{"formula": "NaO2Cl", "sg": "C2/c", "case": "(100) slab, 5.8-Å-thick slab", "xc": "HSE12", "computed band-gap energy [eV]": 5.5}
{"formula": "Co2PtPdSi2", "sg": "P4mm", "xc": "DFT (r2SCAN)", "average DOS within approximately ±0.4 eV of the Fermi level [states/eV per atom]": 0.785}
{"formula": "Ti2Nb3CN4", "sg": "P-6m2", "case": "neutral point defect Va_{N} (next to 3 Nb and 3 Ti), 40-atom host supercell", "xc": "SG4", "average DOS within approximately ±0.4 eV of the Fermi level [states/eV per atom]": 0.473}
{"formula": "YMnPdSi2", "sg": "I-4m2", "case": "(100) slab, 8.0-Å-thick slab", "xc": "hybrid DFT (HSE06)", "average DOS within approximately ±0.2 eV of the Fermi level [states/eV per atom]": 0.326, "spin polarization P close to the Fermi level [%]": 32.92, "largest local spin magnetic moment μ_spin [μB]": 4.141}
{"formula": "Ti2Rh", "sg": "I4/mmm", "case": "point defect Mg_{Rh}, 1 in every 9 substituted", "xc": "PET-OMat-S (machine-learned potential)", "substitutional energy [eV]": 2.5}
{"formula": "ZrW2MoN2", "sg": "P4mm", "case": "(110) slab, 4.3-Å-thick slab", "xc": "optPBE-vdW", "E_vac − E_F [eV]": 4.1}
{"formula": "Sc4Zn", "sg": "I4/mmm", "case": "point defect Ga_{Zn}, 1 in every 5 substituted", "xc": "DFT-PBEsol", "average DOS within approximately ±0.4 eV of the Fermi level [states/eV per atom]": 1.417}
{"formula": "Ba4Mg3Ag", "sg": "P4/mmm", "xc": "MACE-MPA-0 (machine-learned potential)", "remark": "without LO-TO splitting", "highest optical phonon frequency at Γ [cm⁻¹]": 150}
{"formula": "TaAu5", "sg": "Amm2", "case": "neutral Au vacancy (site 3 of 5), 36-atom cell, Ta-rich", "xc": "r²SCAN+rVV10", "remark": "doubtful: it includes the strain energy of another functional's geometry", "ΔE_f [eV]": 0.6}
{"formula": "Pd2As3N", "sg": "P2_1", "xc": "PET-MAD-S 1.6 (machine-learned potential)", "mean atomic volume [A^3/atom]": 16}
{"formula": "kesterite Cu2ZnGeS4", "sg": "I-4", "case": "Cd substituting for Ge, 1 in 4", "xc": "hybrid DFT (HSE06)", "remark": "doubtful", "net spin magnetization integrated over the cell [μB]": 0.250, "largest local spin magnetic moment μ_spin [μB]": 0.063}
{"formula": "TiBi2", "sg": "I4/mcm", "case": "(101) slab, 6.7-Å-thick slab", "xc": "hybrid DFT (HSE06)", "remark": "doubtful: it includes the strain energy of another functional's geometry", "surface energy σ [J/m^2]": 0.7}
{"formula": "Sc3Ir2Co", "sg": "Cmmm", "case": "(010) slab, 13.4-Å-thick slab", "xc": "DFT (r2SCAN)", "surface energy σ [J/m^2]": 2.0}
{"formula": "YInGaN3", "sg": "P2_1", "case": "(100) slab, 10.6-Å-thick slab", "xc": "DFT-PBEsol", "computed minimum direct energy gap [eV]": 1.478}
{"formula": "ScSnO2", "sg": "R-3m", "case": "neutral point defect Va_{Sc}, 28 atoms per supercell, pure elements as reference", "xc": "PET-OMAD-S (machine-learned potential)", "ΔE_f [eV]": 8.3}
{"formula": "V12NiSi3", "sg": "Pmmm", "case": "neutral point defect Va_{Si} (site 2 of 2), 32-atom host supercell", "xc": "DFT-PBEsol", "average DOS within approximately ±0.4 eV of the Fermi level [states/eV per atom]": 1.201}
{"formula": "InTe", "case": "sheet", "xc": "hybrid DFT (HSE06)", "VBM depth below vacuum [eV]": 5.8}
{"formula": "PtBiSb", "sg": "P2_13", "case": "(001) slab, 13.2-Å-thick slab", "xc": "DFT (r2SCAN)", "surface energy σ [J/m^2]": 0.7}
{"formula": "orthorhombic lanthanum gallium oxide", "sg": "Pnma", "case": "point defect Co_{Ga}, 1 in every 8 substituted", "xc": "hybrid DFT (HSE06)", "lattice parameter along the a axis [Å]": 5.500, "unit cell dimension b [Å]": 7.798, "c lattice constant [Å]": 5.505}
{"formula": "Ag4TeO5", "sg": "I4/m", "case": "(001) slab, 7.8-Å-thick slab", "xc": "HISS", "computed band-gap energy [eV]": 2.0}
{"formula": "Ga2Al2PSb3", "sg": "Cm", "case": "(010) slab, 4.2-Å-thick slab", "xc": "DFT (r2SCAN)", "computed minimum direct energy gap [eV]": 1.808}
{"formula": "Nb6Mo5Rh", "sg": "Immm", "xc": "hybrid DFT (HSE06)", "remark": "doubtful: it includes the strain energy of another functional's geometry", "formation enthalpy [eV atom⁻¹]": -0.2}
{"formula": "Ba2HfO4", "sg": "I4/mmm", "case": "(001) slab, 6.7-Å-thick slab", "xc": "r²SCAN+D3(BJ)", "VBM depth below vacuum [eV]": 3.8}
{"formula": "Mo4W2Si3", "sg": "C2", "xc": "DFT-PBEsol", "mean atomic volume [A^3/atom]": 17}
{"formula": "delafossite silver aluminum oxide", "sg": "R-3m", "case": "point defect Hg_{Ag}, 1 in every 7 substituted", "xc": "r²SCAN+SOC", "remark": "doubtful: it includes the strain energy of another functional's geometry", "substitutional energy [eV]": 1.1}
{"formula": "La3YSc4Pt8", "sg": "I4/mmm", "xc": "DFT (r2SCAN)", "mean atomic volume [A^3/atom]": 21}
{"formula": "ScAg2Zn", "sg": "Cmcm", "case": "(001) slab, 9.2-Å-thick slab", "xc": "DFT (r2SCAN)", "average nearest-neighbor distance [Å]": 2.795, "distance between the top and bottom atomic planes of the slab [Å]": 7.040, "minimum interatomic distance [Å]": 2.755}
{"formula": "HfTeHI", "sg": "R3m", "case": "sheet, 2 layers", "xc": "HISS+SOC", "average electron effective mass [m_0]": 1.12}
{"formula": "YNiGe2", "sg": "Cmcm", "xc": "optPBE-vdW", "average DOS within approximately ±0.2 eV of the Fermi level [states/eV per atom]": 0.412}
{"formula": "Cr4AlB6 MAB phase", "case": "point defect In_{Al}, 1 in every 4 substituted", "xc": "DFT (LDA)", "average DOS within approximately ±0.4 eV of the Fermi level [states/eV per atom]": 0.577}
{"formula": "Ca2PdZn4Si3", "sg": "P-4m2", "case": "point defect In_{Zn} (site 1 of 3), 1 in every 12 substituted", "xc": "hybrid DFT (HSE06)", "average DOS within approximately ±0.4 eV of the Fermi level [states/eV per atom]": 0.252}
{"formula": "Cd3Zn3S2Se4", "sg": "Pm", "case": "neutral point defect Va_{Zn} (site 2 of 3), 24-atom host supercell", "xc": "optB88-vdW", "computed widest DOS gap near the Fermi level E_F [eV]": 0.910, "computed energy gap between occupied and unoccupied states [eV]": 0.000}